Simulation summary

r2SCAN meta-GGA predicts that KCaLaF6 (potassium calcium lanthanum fluoride) [Cmcm] has a V/N of 15.7 A^3/atom.